Computed values

[PBEsol on HSE06 geometries] rutile tin dioxide, In_Sn-Al_Sn associate, charge -1, spin 1/2, about Cs symmetry, nucleus: O with 1 Al at 2.06 Å, 1 Sn at 2.18 Å and 1 In at 2.31 Å, with the most spin: isotropic ¹⁷O hyperfine coupling a = -21.6 MHz, axial ¹⁷O hyperfine coupling b (A∥ = a + 2b) = -80.3 MHz, quadrupole coupling eQVzz/h of ¹⁷O = -5.72 MHz, net spin on the atom (in its Voronoi cell) = 0.560 electrons
[HSE] monoclinic hafnium oxide, Ta_Hf-N_O associate, charge +1, spin 1/2, on the O site with 3 Hf at a mean 2.08 Å, about C1 symmetry, nucleus: O with 1 Ta at 1.94 Å and 2 Hf at 2.14 to 2.22 Å, 2.66 Å from the atom with the most spin (remark: this charge is never the stable one): net p spin on the atom (in its PAW sphere) = 0.051 electrons
[HSE] rutile GeO2 (space group P42/mnm), Be migration by the interstitial mechanism, path: the lowest for long-range travel along one line, charge +2 (remark: not checked against measurements): migration barrier = 0.64 eV, migration volume (positive if pressure raises the barrier) = 0.8 Å³, slope of the migration barrier with tensile biaxial strain in the (001) plane = -58 meV/%, slope of the migration barrier with tensile strain under uniaxial stress along [100] (minimum over orientations) = -25 meV/%, slope of the migration barrier with tensile strain under uniaxial stress along [100] (maximum over orientations) = -6 meV/%
[HSE06 on r2SCAN geometries] amorphous InGaZnO_x (In/Ga/Zn molar ratio 1/1/4), O atom (bonded to 1 In and 3 Zn; 3.44 Å from the defect) at an O vacancy (charge 0; the missing O was bonded to 1 Ga and 2 Zn; nearest metals Ga at 1.5 Å, Zn at 1.7 Å, Zn at 2.2 Å, Zn at 3.1 Å and Zn at 3.2 Å) (remark: such values missed their lab check; a learned potential made the glass): quadrupole coupling C_Q of ¹⁷O = 3.88 MHz
[r2SCAN+rVV10] monoclinic (P21/c) Hf0.5Zr0.5O2 with Ba on 6.25% of the cation sites and compensating vacancies on 3.12% of the O sites, clamped to the polar phase's (111) plane at 0% biaxial strain, in its own lowest orientation, one quasi-random Hf15Zr15Ba2O62 cell: mean Bader charge of Ba = 1.54 e, mean Bader charge of Hf = 2.71 e, mean Bader charge of Zr = 2.67 e, mean Bader charge of O = -1.35 e
[r²SCAN] Cu (copper) (space group Fm-3m, No. 225), cleavage along a (100) plane doped with Pd at Cu sites, 3.92 Pd atoms/nm² (1 per 4 primitive surface cells), charge-neutral supercell, cleaved between atomic layers 1.79 Å apart: rigid separation energy (at a rigid opening of 0.25 Å) = 0.268 J/m², rigid separation energy (at a rigid opening of 0.45 Å) = 0.692 J/m², rigid separation energy (at a rigid opening of 0.55 Å) = 0.927 J/m², rigid separation energy (at a rigid opening of 0.65 Å) = 1.162 J/m², rigid separation energy (at a rigid opening of 0.9 Å) = 1.713 J/m², rigid separation energy (at a rigid opening of 1.4 Å) = 2.524 J/m²
[PW6B95-D3(BJ)//ωB97X-D3(BJ)] gas-phase formation of TaH2(CH3)Cl2 and BH2CH3 from TaH(CH3)2Cl2 and BH3 via ligand exchange (remark: not checked against measurements): transition-state enthalpy at 298 K (relative to the separated reactants, singlet path, step 2 of 2) = -119.7 kJ/mol
[PBEsol on HSE06 geometries] ordered Hf0.5Zr0.5O2 (space group Pc, No. 7), Ta_Hf-N_O associate, polar orthorhombic phase, Hf and Zr in alternate (001) planes, charge +1, spin 1/2, on the O site with 2 Hf and 1 Zr at a mean 2.11 Å, about C1 symmetry, nucleus: Zr with 6 O at 2.03 to 2.26 Å and 1 N at 2.28 Å, 2.28 Å from the atom with the most spin (remark: hardly checked against measurements for such a metal; this charge is never the stable one; the isotropic part is numerically unsure by about 3 MHz; the isotropic part lacks core polarization): isotropic ⁹¹Zr hyperfine coupling a = 7.42 MHz
[PBEsol ΔSCF on HSE06 geometries] m-HfO2(001) on a-SiO2, O atom (bonded to 3 Si at 1.77 to 1.88 Å; 2.2 Å from the defect's centre; 2.6 Å into the amorphous SiO2 from the interface) at an O vacancy (charge +2; 4.6 Å into the amorphous SiO2 from the interface) in a stack (remark: atoms' shifts narrowly missed their lab check; one small model of the interface; includes this model's interface dipole): core-level O 1s binding-energy shift (relative to the mean line inside the monoclinic HfO2 without the defect) = 4.30 eV, initial-state part of the O 1s shift (relative to the mean line inside the monoclinic HfO2 without the defect) = 3.33 eV, final-state (screening) part of the O 1s shift (relative to the mean line inside the monoclinic HfO2 without the defect) = 0.97 eV
[rev-vdW-DF2 with spin-orbit coupling] CdI2-type ZnBr2 layer stacked antiparallel on SnS2 in the AbC BaC configuration, registry given bottom first, anions in caps, strained to a shared lattice constant a (remark: not checked against measurements): valence band maximum relative to the vacuum above (at 0.28 of the way from Γ to M) = -6.871 eV, share of the valence band maximum on layer 1 from the bottom = 93 %, share of the valence band maximum on layer 2 from the bottom = 7 %, conduction band minimum relative to the vacuum above (at M) = -5.390 eV, share of the conduction band minimum on layer 1 from the bottom = 98 %, share of the conduction band minimum on layer 2 from the bottom = 2 %
[ωB97M-V/SMD//B3LYP-D4 with no outer waters] La(C3H3O4)(H2O)8²⁺ (aq), tricapped trigonal prismatic, singlet, ligand bound by 1 carboxyl O, protonated at carboxyl O; ligand, in any protonation state: malonate: Wiberg bond order from La to the ligand's carboxyl O = 0.30, lowest Wiberg bond order from La to water = 0.23, highest Wiberg bond order from La to water = 0.26
[r2SCAN molecular dynamics] fluorinated α-Al2O3(0001), with 5.1 terminal F and 5.1 bridging F per nm², recoil ejection of Al from the surface, kick along the outward normal to the Al atom, which has 5 Al-O and 1 Al-F bonds to the surface and lies 3.24 Å below the highest atom, 1.37 nm² cell at 0 K, one trajectory after a recoil of 24.94 eV: force pulling the Al back (at 4.1 fs) = 6.79 eV/Å, force pulling the Al back (at 8.49 fs) = 3.68 eV/Å, force pulling the Al back (at 12.35 fs) = 3.70 eV/Å, force pulling the Al back (at 17.22 fs) = 5.45 eV/Å, force pulling the Al back (at 21.62 fs) = 6.00 eV/Å, force pulling the Al back (at 27.46 fs) = 3.62 eV/Å
[PBEsol on rescaled r2SCAN geometries] Ta2Si (ditantalum silicide) (space group I4/mcm, No. 140), unsupported nanowire of diameter 0.48 nm with its axis along [110], made, 10 atoms/cell, cell formula Ta6Si4 (remark: this method missed its lab check on elements' work functions): work function = 3.88 eV
[r2SCAN ΔSCF on r2SCAN+rVV10 geometries] clean, symmetrically dimerized (2×1) diamond(100) surface, surface C atom (bonded to H and 3 C; 0.1 Å above the adsorbate-free surface's top heavy atom) beside reacted SiH4 (split into SiH3 (on C) and H (on C)), adsorbate coverage of 0.99 per nm² (remark: its lab check passed, but had no case like this; other products may be lower): core-level C 1s binding energy (from the vacuum level of the adsorbate-free surface, calibrated to one measured line) = 290.51 eV, core-level C 1s binding-energy shift (relative to the substrate's own line) = -0.44 eV, initial-state part of the C 1s shift (relative to the substrate's own line) = -0.58 eV, final-state (screening) part of the C 1s shift (relative to the substrate's own line) = 0.14 eV
[HSE] an As dangling bond (backed by one Al, one Ga and one In) with added O near the interface of Al2O3 on As-terminated In0.5Ga0.5As(001), 0.8 Å into the In0.5Ga0.5As from interface 2, the lower As-terminated (001) face of In0.5Ga0.5As against Al2O3 (remark: one site in one model; the defect moves or rebonds away from this site; the site was built around H, so may be tight; a lower structure may be missing; the passivant also bonds to other atoms; not checked against measurements): binding energy (positive if bound) relative to a free O atom (charge +1 before and after) = 5.85 eV, binding energy (positive if bound) relative to a free O atom (Fermi level at the VBM of In0.5Ga0.5As) = 5.85 eV, binding energy (positive if bound) relative to a free O atom (Fermi level at mid-gap of In0.5Ga0.5As) = 5.85 eV
[ωB97X-V] the product complex of the gas-phase ligand exchange MoH2(O)Cl2 + AlH3 → MoH3(O)Cl + AlH2Cl, singlet: Mo-Al distance (additional bond between the two reactants) = 3.00 Å, Mo-Al Mayer bond order (additional bond between the two reactants) = 0.25, Mo-H distance (additional bond between the two reactants) = 1.83 Å, Mo-H Mayer bond order (additional bond between the two reactants) = 0.54, Cl-Al distance (additional bond between the two reactants) = 2.23 Å, Cl-Al Mayer bond order (additional bond between the two reactants) = 0.73
[rev-vdW-DF2//r2SCAN+rVV10] a-SiO2 carrying 1.4 free OH nm⁻², reaction Si* + 4 CF3COOH(g) → Si vacancy holding 4 H + Si(CF3COO)4(g) at a top Si atom (originally bonded to 4 O), in-plane supercell area: 1.45 nm2 (remark: r2SCAN+rVV10 missed its lab check on which materials etch; a state may be metastable; another Si also takes a fifth neighbour, which the equation doesn't show; one patch of a glass that a learned potential made; the site is in a strained three-membered ring; the surface is metastable, as it has a lower form): overall reaction energy per atom removed = -1.21 eV
[DLPNO-CCSD(T)/CBS//B3LYP-D4 plus ωB97M-V/SMD solvation] H2O2 + Ge(OH)(OGeOH) → Ge(OH)(OOH) + Ge(OH)2 (in water), undissociated species, c = 1 mol/L, pure H2O as implicit solvent only (remark: checked against only a few measurements): Gibbs energy of reaction at 25 °C = 5.9 kJ/mol
[LAK ΔSCF on r2SCAN geometries] non-crystalline In-Ga oxide of metal composition In:Ga = 3:1, nearest metal to an H on metal at an O vacancy holding two H (charge +2) (remark: not checked against measurements; a learned potential made the glass; without the cell's charged background, about 0.2 eV higher per unit of positive charge; some sites include a lasting rearrangement of the glass): core-level Ga 2p binding-energy shift (relative to its element's mean in the defect-free film, mean over 5 sites where that is Ga) = 0.18 eV, core-level Ga 2p binding-energy shift (relative to its element's mean in the defect-free film, lowest of 5 sites where that is Ga) = -0.18 eV, core-level Ga 2p binding-energy shift (relative to its element's mean in the defect-free film, highest of 5 sites where that is Ga) = 0.53 eV
[r2SCAN+rVV10] Ge(100)-(2×1), with one H on each dimer atom, etch step F2(g) → F (on a further Ge) + F (on the site's own Ge), with none of the surface's bonds parted, though Ge-Ge is stretched to 3.0 Å (the first reaction of F2 near the Ge-Ge back bond of (*Ge)2(*GeH)GeH), 1.28 nm² cell (remark: not checked against measurements): reaction energy (from the separated reactants to the product) = -4.23 eV
[harmonic transition-state theory on rev-vdW-DF2] CH3OH* → CH3O* + H* on Mo(321) precovered with 9.0 CO/nm², periodic surface cell of 1.11 square nanometres (remark: this method missed its lab check on clean surfaces' barriers; the layer has a lower arrangement that the search missed; the layer rearranges into a higher form than its reference, and a lower one may exist; the search may have missed a lower arrangement of the layer; any barrier to entering the layer is left out): log10 of the reaction probability per collision from the gas (300 °C, if the layer doesn't block it) = 0.0
[HSE] near-interface In_As in the HfO2/In-terminated InAs(001) system, 5.0 Å into the InAs from interface 2, the lower cation-terminated (001) face of InAs against HfO2, at a site bonded to 4 In (remark: one site in one model; this method missed its lab check): isotropic In-115 hyperfine coupling of the atom with the most spin (charge state +3) = -349.5 MHz
[transition-state theory on RPBE with r2SCAN+rVV10's prefactor] a single Sb adatom on bare NiSi(010), in the setting Pnma, whose b is the shortest axis (remark: the same calculation in r2SCAN+rVV10 missed its lab check on barriers; probably depends on the cell's size; the thin slab distorts; the surface is metastable, as it has a lower form): rate per path of hopping in the second easiest direction (25 °C) = 9.8 s⁻¹, rate per path of hopping in the second easiest direction (100 °C) = 1900 s⁻¹, rate per path of hopping in the second easiest direction (250 °C) = 810000 s⁻¹, rate per path of hopping in the second easiest direction (400 °C) = 2.3e+07 s⁻¹
[r2SCAN+rVV10] P42/nmc-phase ZrO2 whose cation sites are 12.5% Al and whose O sites are 3.12% vacant, the vacancies compensating the dopant, in-plane lattice fixed to the polar phase's (111) plane at 0% biaxial strain, most stable orientation of this phase, one Zr28Al4O62 special quasirandom structure (remark: the tetragonal cell is distorted, and is tetragonal only on average): density = 5.693 g/cm³, effective polar phonon frequency = 278 cm-1
[optB88-vdW//rev-vdW-DF2] the reaction O3* → O2* + O* on Ru(10-15) precovered with 8.9 O per nm², 1.35 nm² cell (remark: the same calculation in rev-vdW-DF2 missed its lab check on clean surfaces' barriers; an adsorbed state may be short-lived; it may split as it lands; the layer rearranges into a higher form than its reference, and a lower one may exist; the search may have missed a lower arrangement of the layer; the barrier may be far too high, as the top wasn't joined to the reactant; no saddle, as the path falls straight to the products): energy of the proposed path's top above the adsorbed reactant = 0.25 eV
[harmonic transition-state theory on optB88-vdW//rev-vdW-DF2] O2* dissociation to 2 O* on Cp/Ir(111) at 1.9 Cp/nm², periodic surface cell of 1.61 square nanometres (remark: the same calculation in rev-vdW-DF2 missed its lab check on clean surfaces' barriers; an adsorbed state may be short-lived; the layer has a lower arrangement that the search missed): log10 of the forward rate constant in s⁻¹ (200 °C) = 12.8, log10 of the forward rate constant in s⁻¹ (300 °C) = 12.9, log10 of the forward rate constant in s⁻¹ (400 °C) = 12.9
[HSE] O on C's site near the interface of nitrided SiO2 on the polar faces of 4H-SiC, 0.9 Å into the 4H-SiC from interface 1, the Si face, (0001), of 4H-SiC against nitrided SiO2 (remark: one site in one model; shallow levels aren't counted): stable charge with the Fermi level at the VBM of 4H-SiC = 2 e, stable charge with the Fermi level at the CBM of 4H-SiC = 0.00 e
[optB86b-vdW on r2SCAN geometries] RhSi (rhodium silicide) (space group Pnma, No. 62), Ta in solid solution, chemical potentials bounded by the elemental phases or spontaneous vacancy formation, competing compounds not considered (remark: the same calculation in r2SCAN missed its lab check; may not be converged with the cell's size; this route is in doubt): equilibrium activation energy of diffusion by Rh vacancies, from its most stable site (Rh-rich) = 6.58 eV, equilibrium activation energy of diffusion by Rh vacancies, from its most stable site (Si-rich) = 3.61 eV
[HSE06 on r2SCAN geometries] low-density a-InGaZnO4 model with ρ = 5.24 g·cm⁻³, In atom (bonded to 5 O; 2.84 Å from the defect) at interstitial H (charge +1; as a hydroxyl; nearest metals Zn at 2.4 Å, Zn at 2.4 Å, Zn at 2.7 Å, In at 2.8 Å and Ga at 2.9 Å) (remark: such values missed their lab check, which had only other elements; a learned potential made the glass; includes a lasting rearrangement of the glass): quadrupole coupling C_Q of ¹¹⁵In = 147 MHz
[GGA-PBEsol] Bi grain-boundary diffusion in fcc Rh along the Σ5 (310)[001] symmetric tilt boundary (remark: the same calculation in r2SCAN missed its lab check): migration barrier of the pair of substitutional Bi and a vacancy on Rh sites (along [001]) = 1.82 eV, migration barrier of the pair of substitutional Bi and a vacancy on Rh sites (along [1-30]) = 1.95 eV
[GGA-PBEsol] rutile-type TiO2 with 2 Ga and 1 W substituted on the Ti sublattice per 16-formula-unit cell, lowest-energy arrangement found, fully relaxed cell, space group Fmm2, ideal rutile cell axes a ≤ b, monodomain at 0 K, strain held fixed (remark: the same calculation in r2SCAN+rVV10 missed its lab check; a very soft mode makes the permittivity uncertain along one axis; functionals disagree over twofold along one direction; the cell is polar, so this may be a frozen ferroelectric's response; undoped rutile TiO2 comes out much too soft): lowest principal static permittivity = 366, middle principal static permittivity = 435, highest principal static permittivity = 900
[rev-vdW-DF2//r2SCAN+rVV10] bare rutile TiO2(110), reaction AlMe3 → AlMe2* + Me* (dissociative adsorption), 1.15 nm² cell (remark: r2SCAN+rVV10 missed its lab check on barriers; a barrierless path may exist; sensitive to the slab's thickness): activation barrier (from the adsorbed state) = 0.14 eV, transition-state energy (relative to the separated reactants) = -1.12 eV